Relaxed structures from a DFT study of one impact of a neutral 5 eV F atom on fluorinated monoclinic HfO2(-111), with 18.3 F per nm²; incident along the normal, aimed at a point 0.1 Å from the highest Hf atom, on a line that passes 0.54 Å from F 1.8 Å above the top and 0.10 Å from Hf at the top

They can include metastable forms, forms that only their symmetry keeps from distorting, and reference structures, such as a clean host or a free molecule. Many lattices were held, and may come from another functional. Learned potentials proposed many of the starting structures, and made any amorphous part.

A slab after an impact (49 F, 36 Hf and 48 O atoms, net moment 1 μB), relaxed in r2SCAN with the first 45 atoms held:
133
Lattice="11.8704 0 0 -4.9449 11.0328 0 0 0 24.8" pbc="T T F"
F 9.338 1.95 2.002
F 3.736 5.632 2
F -1.868 9.308 2
F 6.496 1.331 2.55
F 0.893 5.012 2.549
F 7.156 8.689 2.55
F 2.478 2.905 2.79
F 8.741 6.584 2.793
F 3.136 10.257 2.793
F -0.059 2.375 2.91
F 6.208 6.051 2.912
F 0.603 9.726 2.913
F 7.902 3.656 3.112
F 2.297 7.333 3.113
F -3.308 11.009 3.113
F 10.588 0.273 3.436
F 4.982 3.952 3.436
F -0.624 7.63 3.437
O 4.238 0.622 3.831
Hf 9.644 2.478 3.787
O -1.368 4.301 3.831
Hf 4.039 6.155 3.787
O 4.898 7.978 3.832
Hf -1.566 9.832 3.787
Hf 6.326 0.195 4.047
Hf 0.721 3.875 4.045
Hf 6.986 7.552 4.046
Hf 3.796 2.488 4.232
Hf -1.809 6.166 4.234
Hf 4.457 9.844 4.234
F 8.348 0.873 4.5
F 2.743 4.551 4.499
F -2.862 8.229 4.502
Hf 0.484 0.349 4.714
Hf 6.749 4.027 4.713
Hf 1.144 7.705 4.713
F 1.806 2.053 4.871
O 5.873 2.157 4.941
F 8.072 5.729 4.874
O 0.267 5.835 4.941
F 2.467 9.407 4.875
O 6.533 9.512 4.942
O -0.677 2.062 5.205
O 5.588 5.74 5.205
O -0.017 9.419 5.206
O 8.496 3.227 5.461
O 2.892 6.906 5.457
O -2.714 10.588 5.462
O 3.81 2.898 6.171
O -1.793 6.595 6.172
O 4.47 10.265 6.187
O 6.611 0.2 6.501
O 0.984 3.882 6.47
O 7.252 7.571 6.488
O 0.205 0.253 6.825
O 6.474 3.916 6.827
O 0.871 7.609 6.821
Hf 5.509 1.969 7.095
Hf -0.116 5.658 7.1
Hf 6.151 9.341 7.121
O 4.209 0.425 7.29
Hf -0.3 2.318 7.291
O -1.409 4.102 7.274
Hf 5.964 5.995 7.29
O 4.861 7.777 7.289
Hf 0.375 9.672 7.307
O 9.629 1.68 7.525
Hf 8.53 3.463 7.522
O 4.011 5.358 7.504
Hf 2.92 7.145 7.514
O -1.578 9.044 7.514
Hf -2.681 10.826 7.523
Hf 2.737 3.804 7.702
Hf -2.857 7.49 7.717
Hf 8.371 0.104 7.771
O 1.743 1.859 7.994
O 8.013 5.532 7.962
O 2.431 9.191 8.015
O 1.624 5.575 8.34
O 7.254 1.88 8.377
O -3.957 9.269 8.358
O 4.434 2.888 8.628
O -1.177 6.534 8.656
O 5.085 10.204 8.695
O 5.956 6.207 9.348
O -0.268 2.621 9.357
O 0.412 9.914 9.359
O 2.621 0.072 9.634
O 8.891 3.762 9.635
O 3.254 7.33 9.64
O 2.366 3.628 9.844
O -3.258 7.288 9.838
O 3.024 10.933 9.939
F 0.162 0.067 10.008
F 6.443 3.707 9.979
F 0.794 7.37 10.039
Hf 1.468 1.782 10.09
Hf 7.719 5.46 10.05
Hf 2.126 9.094 10.117
F 5.434 1.242 10.273
F -0.131 4.942 10.413
F 6.16 8.526 10.355
O 9.693 1.54 10.558
Hf 4.43 3.271 10.581
Hf -1.217 6.952 10.636
Hf 7.494 1.868 10.713
Hf 1.958 5.596 10.696
Hf 5.164 10.56 10.729
Hf -3.645 9.249 10.763
O -1.569 8.856 10.852
O 4.011 5.14 10.992
Hf -1.407 3.383 11.122
Hf 4.839 6.963 11.103
Hf -0.746 10.675 11.077
F 3.206 1.852 11.417
F -2.428 5.455 11.42
F 3.927 9.064 11.401
F 0.287 2.131 11.701
F 6.61 5.814 11.696
F 0.974 9.467 11.72
F 5.742 2.909 12.021
F 8.464 3.133 11.988
F 2.678 7.024 11.957
F 6.647 10.04 12.027
F -2.793 10.671 11.97
F 7.11 0.794 12.202
F 1.696 4.5 12.221
F -0.058 6.665 12.174
F 8.213 8.007 12.214
F 9.575 0.518 12.389
F 4.527 0.184 12.85
F -1.071 3.828 12.918
F 5.137 7.42 12.911
